Simulation summary

ωB97M-V//r²SCAN+rVV10 gives the etch step *Zn + *SH + HCl(g) + H2O(g) → *Zn-Cl + H2O(g) + H2S(g) (HCl turning SH into H2S, with H2O as the proton's relay) on zinc-blende ZnS(110), with one H2S for each top Zn, a third of them split into SH and H (1.22 nm² cell) (remark: not checked against measurements; includes a rearrangement after desorption; the reference surface relaxed to a lower form) an energy required to desorb both product molecules into the gas phase of -0.12 eV.